First-principles data

compound  case  theory  Co–F Wiberg BO  Wiberg bond index between cobalt and the aqua ligand
aqueous species CoF2(H2O)4⁺  octahedral, singlet  ωB97M-V/SMD//B3LYP-D4 with no outer waters  0.40  0.34